PBE run on B8 Ir3 Ru5 Y4 (space group C2) finished: formation energy = -0.65 eV per atom
HSE06 run on rhombohedral barium metatitanate finished: computed least direct gap = 4.15 eV [measured: BaTiO3 (P4mm): smallest direct gap 3.05 eV (298 K, optical absorption)]
r2SCAN run on B2 Fe3 O8 Rb2 (space group C2) finished: largest atomic moment = 3.61 μB, magnetisation = 0.22 T, lead of parallel spins over the best other order = -129 meV per magnetic atom
r2SCAN run on RbTa(BO3)2 (space group R-3m) finished: computed least direct gap = 3.44 eV
r²SCAN+rVV10 run on Br3 Pd1 Tl1 (space group Cmcm) finished: computed band gap = 0.74 eV
r²SCAN+rVV10 run on Ge1 In1 Sn2 Te1 (space group P-3m1) finished: density = 5.63 g/cm³, energy above competing phases = 26 meV/atom, cohesive energy = 3.38 eV/atom, states at Fermi level = 0.01 per eV per atom
r2SCAN run on F10 Pb1 Se2 (space group P-4m2) finished: volume = 15.8 Å³ per atom
a learned potential, at 300 K with vibrations, on a structure that the potential relaxed and DFT didn't run on NaAlS2 (space group R-3m) finished: volume at 300 K with vibrations by a learned potential = 17.89 Å³ per atom
r2SCAN run on Ac2 Al1 Sn1 (space group Fm-3m) finished: net magnetic moment = 0.00 μB per atom
r²SCAN+rVV10 run on Hg3Au2S4 (space group P-1) finished: net magnetic moment = 0.00 μB per atom
HSEsol run on Al1 As1 Si3 (space group Cc) finished: net magnetic moment = 0.00 μB per atom
r2SCAN run on Ge1 Nb2 O6 (space group C2/c) finished: computed least direct gap = 2.16 eV